Computed values

When monoclinic V9ZnSi17 in C2, No. 5 is calculated with BEEF-vdW, the electronic density of states near the Fermi level (within about 0.4 eV) is 0.464 states/eV per atom. We ran HSE06+D3(BJ) on trigonal ZrSn3S8 in P-3m1, No. 164 and found that its calculated largest spacing between adjacent energy levels near the Fermi level is 1.887 eV and its calculated E_LUMO − E_HOMO is 1.887 eV. When monoclinic ordered ZnSiP0.5Sb0.5As in C2, No. 5 is calculated with GGA-PBEsol, the CBM effective mass is 0.15 m_e. When the (010) surface of Hf5Zn in Cmmm (19.4 Å film) is calculated with r2SCAN+SOC, the calculated band gap is 0.00 eV. We ran PET-OMAD-S (machine-learned potential) on the Cd_Ga defect in cubic Rh7Ga in Fm-3m, No. 225 (1 in 4) and found that its substitution energy E_sub is 1.61 eV. When a 2D form of triclinic ordered ReSe0.5Te1.5 in P-1, No. 2 (2 layers) is calculated with rVV10, the EA is 4.10 eV. When Ru substituting for Cu in Cu2O in Pn-3m (1 in 16) is calculated with r²SCAN, the cell spin magnetic moment is 2.999 μB and the largest local magnetic moment (spin contribution) is 1.898 μB. When the Cl_O defect (5-fold site) in hexagonal NaLiCO3 in P-62m, No. 189 (1 in 18) is calculated with GGA-PBEsol, the calculated E_LUMO − E_HOMO is 1.272 eV. We ran HSE on Co substituting for Fe (site 1 of 2) in alpha-FeMoO4 in C2/m (1 in 4) and found that its substitution energy E_sub is 0.04 eV. We ran PET-OMAD-S (machine-learned potential) on the V_Ga[0] defect in cubic BaPtGa in P2_13, No. 198 (24-atom cell, from the pure elements) and found that its E_form is 2.18 eV. When a (100)-oriented film of BaCdBiF (about 9 Å thick (on the ordered crystal's own axes), with P for the outermost Bi) is calculated with AM05, the EA is 1.41 eV. We ran GGA-PBEsol on orthorhombic Sr2PbF6 in Immm, No. 71 and found that its formation enthalpy is -3.40 eV atom⁻¹. We ran HSE on the Si_Ga[0] defect in orthorhombic V5Ga2Si in Fmmm, No. 69 (32-atom cell) and found that its electronic density of states near the Fermi level (within about 0.4 eV) is 0.375 states/eV per atom. When the (11-20) surface plane of rhombohedral MgPbSe2 in R3m, No. 160 (12.0 Å film) is calculated with mBEEF (remark: doubtful: it includes the strain energy of another functional's geometry), the surface energy per unit area is 0.23 J/m2. When the (11-20) surface of BaPdAgZn in R3m (9.0 Å film) is calculated with HSE (remark: doubtful: it includes the strain energy of another functional's geometry), the surface energy per unit area is 0.65 J/m2. We ran HISS on the Br_O defect in beta-cristobalite SiO2 in I-42d, No. 122 (1 in 16) and found that its calculated largest spacing between adjacent energy levels near the Fermi level is 4.119 eV, its calculated E_LUMO − E_HOMO is 2.337 eV, its cell spin magnetic moment is 1 μB and its largest local magnetic moment (spin contribution) is 0.088 μB. In the lab, undoped SiO2 (amorphous, fused silica) shows a band gap of 9.0 eV (298 K). When monoclinic ordered Cd0.6Hg0.4Te in Cm, No. 8 is calculated with HSE, the a-axis length is 8.037 Å, the b is 23.20 Å and the c is 4.649 Å. When the Ag_Ga defect in wolframite-type GaTaO4 (1 in 4) is calculated with HSE, the a-axis length is 4.619 Å, the b is 5.633 Å, the c is 5.027 Å, the mean dopant–neighbour distance over the 6 closest atoms is 2.117 Å and the ΔV/V (per-atom volumes) is 2.905 %. We ran GGA-PBEsol on the Mn_P defect in orthorhombic AgCu2PS4 in Pmn2_1, No. 31 (1 in 4) and found that its cell spin magnetic moment is 2 μB and its largest local magnetic moment (spin contribution) is 1.798 μB. When a neutral As vacancy (site 1 of 3) in InGaAsSb in Pmm2 (24-atom cell, from the pure elements) is calculated with GGA-PBEsol, the E_form is 2.07 eV. When a neutral Ta vacancy in LaTaN2O in Pbcm (40-atom cell) is calculated with HSE, the calculated largest spacing between adjacent energy levels near the Fermi level is 0.755 eV, the calculated E_LUMO − E_HOMO is 0.000 eV, the cell spin magnetic moment is 5 μB and the largest local magnetic moment (spin contribution) is 0.829 μB. Experiment gives undoped LaTaN2O (perovskite) an optical gap of 2.0 eV (powder, 298 K, diffuse reflectance onset). We ran GGA-PBEsol on cubic ordered LuSe0.25S0.75 in Pm-3m, No. 221 and found that its formation enthalpy is -1.86 eV atom⁻¹. When the Hg_Te[0] defect (site 3 of 3) in tetragonal Hg7STe6 in I-4m2, No. 119 (28-atom cell, from the pure elements) is calculated with SevenNet-l3i5+D3(BJ) (machine-learned potential), the E_form is 0.96 eV. We ran GGA-PBEsol on Ge substituting for Sb in Cs2K2ZnSb2 in R-3m (1 in 8) and found that its substitution energy E_sub is 1.78 eV. When the (010) surface plane of orthorhombic GeSiCSn in Pmm2, No. 25 (13.2 Å film) is calculated with r²SCAN, the surface energy per unit area is 1.15 J/m2. When the (0001) surface plane of rhombohedral IrPd3As8 in R-3, No. 148 (3.5 Å film) is calculated with GGA-PBEsol (remark: doubtful: the cells may differ in a second way, such as a distortion that only some of them made, so their differences needn't come from the stated change), the work function is 4.82 eV. We ran r²SCAN on tetragonal Ti5IrGa2 in I4/mmm, No. 139 and found that its calculated band gap is 0.00 eV. When Ti-site vanadium in orthorhombic Mg2TiO4 in Pbam, No. 55 (1 in 4) is calculated with r²SCAN, the substitution energy E_sub is 2.23 eV. When the (001) surface of MnIr2Ni6 in P-1 (16.2 Å film) is calculated with GGA-PBEsol (remark: not the ground state), the electronic density of states near the Fermi level (within about 0.2 eV) is 1.657 states/eV per atom, the spin polarization ratio near the Fermi energy is 1.79 % and the largest local magnetic moment (spin contribution) is 2.596 μB. When the Sc_Ba defect (12-fold site) in trigonal Ba3SrNb2O9 in P-3m1, No. 164 (1 in 9) is calculated with mBEEF (remark: doubtful: it includes the strain energy of another functional's geometry), the substitution energy E_sub is 2.89 eV. When the Ba_Sr defect in tetragonal Sr2CaInN in P4/mmm, No. 123 (1 in 12) is calculated with PET-OMat-S (machine-learned potential), the substitution energy E_sub is 0.38 eV. When Pt substituting for Cu in Nb3Mo3CuAl in R3 (1 in 4) is calculated with r2SCAN+SOC, the electronic density of states near the Fermi level (within about 0.4 eV) is 0.978 states/eV per atom.